* amorphous InGaZnO4 of low density (4.75 g/cm³), O atom (bonded to 1 In, 1 Ga and 1 Zn at 1.85 to 2.11 Å), defect-free, quenched sample 1: HSE06 on r2SCAN geometries (remark: such values missed their lab check; a learned potential made the glass) ¹⁷O QCC (C_Q) 6.03 MHz